First-principles data

| Formula | System | Method | Remark | Result |
|---|---|---|---|---|
| non-crystalline SiO2 with 4.1 surface OH groups per square nanometer | reaction O-[C3H9Si]* + Si2Cl6 → O-Si(SiCl3)Cl2* + [C3H9Si]Cl at a full inhibitor layer of (dimethylamino)trimethylsilane (bound by SiMe3(NMe2) + H* → SiC3H9* + C2H7N; 2.8 per nm²), less one molecule per cell,, surface cell area 1.45 nm², p = 10 Pa | transition-state theory on HSE06-D3(BJ)//r²SCAN+rVV10 | not checked against measurements; a higher saddle may lie on the way; one patch of a glass that a learned potential made; the slab has a lower form; with estimated vibrations | log10 of the net rate per site in s⁻¹ at 250 °C, ignoring competing reactions -20.2; log10 of the net rate per site in s⁻¹ at 400 °C, ignoring competing reactions -16.0; log10 of the net rate per site in s⁻¹ at 550 °C, ignoring competing reactions -13.3 |
| a-Si3N4 with 4.3 NH2/nm² and 4.3 NH/nm² | reaction Ru(chd)(CO)3 → Ru(chd)(CO)2* + CO (Ru(chd)(CO)3 = tricarbonyl(1,3-cyclohexadiene)ruthenium) at a full inhibitor layer of acetylacetone (enol) (bound by Hacac + NH2* → C5H7O2* + NH3; 3.4 per nm²), surface cell area 1.16 nm², p = 10 Pa | transition-state theory on ωB97M-V//r²SCAN+rVV10 | not checked against measurements; from a constrained structure, not a true saddle; its edge-sharing tetrahedra may be unusually reactive; one patch of a glass that a learned potential made; the final products' energy is unknown; the slab has a lower form; with estimated vibrations | log10 of the net rate per site in s⁻¹ at 150 °C, ignoring competing reactions -57.2; log10 of the net rate per site in s⁻¹ at 250 °C, ignoring competing reactions -46.4; log10 of the net rate per site in s⁻¹ at 350 °C, ignoring competing reactions -39.1 |